Simulation summary

GaPSe2S2(012) [P222, no. 16] by DFT-r2SCAN → surface energy γ 0.21 J/m²
YPt2Zn4(310) [P4_2/mnm, no. 136] by DFT-r2SCAN → surface energy γ 1.29 J/m²
SrAl2O4 [P63], (0001) surface by DFT-r2SCAN → surface energy γ 1.38 J/m²
Ca3Mg2Ni13 [R-3m], (0001) surface by r2SCAN+rVV10 → surface energy γ 1.66 J/m²
HfTi3N4(010) [Cmmm, no. 65] by DFT-PBEsol → surface energy γ 1.54 J/m²
Sr3Ni4In4 [I-43m], (321) surface, no spin by DFT-PBEsol → surface energy γ 0.98 J/m²
Tc3Co4Ge(112) [I4/mmm, no. 139] by DFT-r2SCAN → surface energy γ 2.37 J/m²
Ca3Al2Ge3O12 [Ia-3d], (100) surface by DFT-r2SCAN (remark: may be polar) → surface energy γ 1.61 J/m²